| crystal | space group | system | method | remark | result |
|---|---|---|---|---|---|
| HgCd3Te4 | Cm | - | HLE16 | - | reciprocal of the direction-averaged inverse hole effective mass 0.242 m₀ |
| trigonal V3CrAl2C2 | P3m1 | - | SevenNet-l3i5 (machine-learned potential) | - | C44 64.04 GPa; polycrystalline Poisson's ratio ν (Hill average) 0.329; longitudinal wave velocity of the polycrystalline aggregate 7.138 km s⁻¹; polycrystalline transverse sound velocity 3.605 km s⁻¹; θ_D from elastic constants 527.7 K |
| hexagonal HfZrCTe | P63mc | neutral native C interstitial, 32 atoms per supercell, pure elements as reference | r2SCAN | - | formation energy 1.95 eV |
| Pt2Se3Te | C2/m | sheet, 2 layers | mTASK | - | ionization potential (IP) 4.66 eV |
| monoclinic La4As3Se | P2/c | neutral As vacancy (site 1 of 3), 32-atom host supercell | HISS | - | DOS within ~0.4 eV of E_F 0.275 states/eV per atom |
| MnCo5Al4 | P4/mmm | neutral Al vacancy (site 2 of 2), 40-atom cell, from the pure elements | r²SCAN+rVV10 | doubtful: it includes the strain energy of another functional's geometry | formation energy 4.21 eV |
| trigonal Fe2Co | P-3m1 | substitutional Ni on the Co site, on 1 of 9 sublattice sites | BEEF-vdW | - | DOS within ~0.4 eV of E_F 0.794 states/eV per atom; electron spin polarization in an energy window around E_F -47.98 %; total magnetization of the cell 60.74 Bohr magnetons; largest single-site spin moment (m_max) 2.552 Bohr magnetons |
| hexagonal BaHf3N4 | P63/mmc | substitutional C on the N site (3-fold site), on 1 of 24 sublattice sites | r²SCAN+SOC | doubtful: it includes the strain energy of another functional's geometry | energy of substitution 2.31 eV |
| tetragonal ThPt2B2C | I4/mmm | - | PBEsol | - | DOS within ~0.2 eV of E_F 0.461 states/eV per atom |
| rhombohedral Co3Ag3Cu | R3m | - | PET-OMat-S (machine-learned potential) | - | heat of formation 0.29 eV/atom |
| monoclinic Y3Ge2Si2 | C2/m | (001) surface plane, 6.7 Å slab | PBEsol | - | WF 2.91 eV |
| tetragonal AgAl3 | P4/nmm | (110) surface plane, 6.1 Å slab | mBEEF | - | WF 4.59 eV |
| tetragonal Mn2FePdNi2 | P4mm | (110) surface plane, 7.7 Å slab | r2SCAN | - | WF 4.48 eV |
| monoclinic SnSi5Ge8 | Cm | - | r2SCAN | - | heat of formation 0.04 eV/atom |
| Ir3Zn | P-6m2 | - | PBEsol | - | C13 183.5 GPa; C33 516.9 GPa; C44 99.70 GPa; polycrystalline Poisson's ratio ν (Hill average) 0.298; longitudinal wave velocity of the polycrystalline aggregate 5.071 km s⁻¹; polycrystalline transverse sound velocity 2.718 km s⁻¹ |
| Sc5GeSe5 | C2/m | (100) surface, 11.4 Å film | PET-OMat-S (machine-learned potential) | - | surface energy 1.14 J m-2 |
| hexagonal Ti4AuAsN2 | P-6m2 | - | optB86b-vdW | - | DOS within ~0.4 eV of E_F 0.540 states/eV per atom |
| YRh2Zn3 | P6/mmm | neutral Rh vacancy, 36-atom cell, from the pure elements | PET-OMAD-S (machine-learned potential) | - | formation energy 1.63 eV |
| hexagonal ZrNb2N3 | P-6m2 | substitutional S on the N site (site 1 of 3), on 1 of 24 sublattice sites | AM05 | doubtful: it includes the strain energy of another functional's geometry | energy of substitution 3.24 eV |
| monoclinic Pd3AuCu | C2/c | - | EAM (force field) | - | bulk elastic modulus 172 GPa |
| Pb2CdTe3 | Immm | (001) surface, 13.2 Å film | SCAN+rVV10 | - | conduction band minimum below the vacuum level 4.03 eV |
| tetragonal NiCu3 | I4/mmm | (100) surface plane, 3.6 Å slab | HISS | doubtful: it includes the strain energy of another functional's geometry | surface energy 1.66 J m-2 |
| BaSrPBr | R3m | (11-20) surface, 4.5 Å film | PBEsol+D3(BJ) | - | ionization potential (IP) 3.34 eV |
| triclinic Ba8ZnGa2 | P-1 | neutral Ga vacancy, 33 atoms per supercell, pure elements as reference | PET-MAD-S 1.6 (machine-learned potential) | - | formation energy 1.69 eV |
| rhombohedral CaPS3 | R-3 | nanosheet, 4-layer slab | HSE06+D3 | - | energy of cleavage 0.19 J m-2 |
| orthorhombic ScSCl | Pmmn | nanosheet, 1 ML | TASK | - | reciprocal of the direction-averaged inverse hole effective mass 0.511 m₀ |
| Li2CeN2 | P-3m1 | (10-11) surface, 5.4 Å film | PET-OMat-S (machine-learned potential) | - | surface energy 0.65 J m-2 |
| Ni3Ti-type TiPd3 | - | substitutional Sb on the Pd site (site 2 of 2), on 1 of 36 sublattice sites | r2SCAN | - | energy of substitution 1.36 eV |
| monoclinic Hf2VS2Se4 | Cm | - | r²SCAN+D3(BJ) | - | cell parameter a 18.64 angstrom; b-axis lattice constant 3.607 angstrom; unit-cell edge length c 6.062 angstrom; mass per unit volume 6.422 g/cc; ⟨d_NN⟩ 2.518 angstrom; β (conventional cell) 90.15 ° |
| In3Al2N5 | Imm2 | neutral In vacancy (site 2 of 2), 30-atom cell, from the pure elements | PET-OMat-S (machine-learned potential) | - | formation energy 5.92 eV |
| GaAlNAs | P2221 | - | r²SCAN+SOC | - | DOS within ~0.4 eV of E_F 0.144 states/eV per atom |
| tetragonal Be12Au | I4/mmm | substitutional Cu on the Au site, on 1 of 4 sublattice sites | AM05 | - | DOS within ~0.4 eV of E_F 0.247 states/eV per atom |